Calculated properties

| Compound | Case | Functional | Remark | Defect transition energy (+3/+1) measured upward from the top of the β-Ga₂O₃ valence band [eV] |
|---|---|---|---|---|
| H-decorated V_O near the interface between amorphous Al₂O₃ and the (2̄01) face of β-Ga₂O₃ | a-Al₂O₃ side of interface 1, d = 1.4 Å | TASK | one site in one model; the passivant doesn't stay bonded at the defect; its depth differs with its charge; the same calculation in HSE06 missed its lab check | 2.23 |